We ran r2SCAN meta-GGA on CsSmP4O12 (space group P21/c) and found that its density of states effective mass for electrons is 0.57 m_e, its conduction band effective density of states Nc at room temperature is 1.1e+19 per cm³, its gap to the next-higher conduction band is 0.32 eV, its effective mass (holes) is 31 m_e, its hole density-of-states effective mass is 17 m_e and its hole effective density of states (Nv) at room temperature is 1.8e+21 per cm³. When YScAl3Si2 (space group Cm, no. 8) is calculated with r2SCAN meta-GGA, the B0 is 96 GPa. We ran r2SCAN meta-GGA on platinum diselenide (space group Cmcm, no. 63) and found that its CIE L* is 83, its colour parameter a* is 1, its b* value is 2 and its C* (CIELAB color) is 2. We ran r2SCAN meta-GGA on TiNiPt2 (space group P4/mmm, no. 123) (remark: metallic, and in good metals electrons carry most of the heat) and found that its B/G ratio is 2.01, its P-wave velocity VP is 5.22 km s⁻¹, its transverse sound velocity is 2.86 km s⁻¹, its mean acoustic wave velocity is 3.18 km s⁻¹, its Debye temperature (ΘD) is 394 K and its κph,min is 1.1 W/(m K). We ran r2SCAN meta-GGA on LiCuThSe3 (space group Cmcm, no. 63) and found that its electron effective mass m* is 1.20 m_e. When Y4PdPt3 (space group Pmm2, no. 25) is calculated with r2SCAN meta-GGA, the ρ × λ (worst axis) is 28.3 ×10⁻¹⁶ Ω m². We ran r2SCAN meta-GGA on MoMnRuAl (space group F-43m, no. 216) and found that its CIE L* is 79, its colour parameter a* is 4, its b* value is -1 and its C* (CIELAB color) is 4. When SnGeSe2 (space group R3m, no. 160) is calculated with r2SCAN+rVV10, the DOS(EF) (with SOC) is 0.012 per eV per atom. We ran r2SCAN meta-GGA on Mg2TaIr3 (space group Cmmm, no. 65) and found that its Bader partial charge averaged over Mg sites is 1.62 e, its Bader partial charge averaged over Ta sites is 1.70 e and its Bader partial charge averaged over Ir sites is -1.65 e. We ran r2SCAN meta-GGA on RhAuIn2 (space group P4/mmm) and found that its ωp is 6.37 eV, its Fermi velocity vF (rms) is 7.72 ×10⁵ m/s, its electrical resistivity times electron MFP is 10.6 ×10⁻¹⁶ Ω m², its minimum plasma frequency is 6.09 eV, its max. plasma freq. is 6.91 eV and its resistivity × MFP along the best axis is 8.80 ×10⁻¹⁶ Ω m². We ran r2SCAN meta-GGA on tripotassium hydrogen diselenate (space group C2/c, no. 15) and found that its linear pressure coefficient of Eg is 38.7 meV/GPa, its calculated volume deformation potential of the band gap aV is -1.00 eV, its calculated slope of the minimum direct gap vs. ln(V/V0) is -1.00 eV and its bulk modulus is 25.8 GPa. We ran r2SCAN meta-GGA on SrCaAg2F6 (space group P21/c) and found that its linear pressure coefficient of Eg is -17.6 meV/GPa, its calculated volume deformation potential of the band gap aV is 1.04 eV, its calculated slope of the minimum direct gap vs. ln(V/V0) is 1.10 eV and its bulk modulus is 59.2 GPa. When AuGeTe (space group P1) is calculated with r2SCAN+rVV10, the DOS(EF) is 0.033 per eV per atom. We ran r2SCAN meta-GGA on NaPbP3O9 (space group P-1, no. 2) and found that its electron effective mass m* is 1.90 m_e. When Ba2SmInS5 (space group Cmc2_1, no. 36) is calculated with r2SCAN+rVV10, the mh* along b is 0.54 m_e, the hole effective mass along the a axis is 3.1 m_e and the hole eff. mass (c direction) is 3.3 m_e. We ran r2SCAN+U on La4Co3FeO12 (space group P-1) and found that its magnetic ordering (Curie) temperature is 294 K, its mean-field critical temperature is 380 K, its TCW is 332 K, its total magnon bandwidth W_mag is 80 meV, its spin wave stiffness parameter Dsw is 241 meV Å² and its exchange stiffness is 3.8 pJ/m.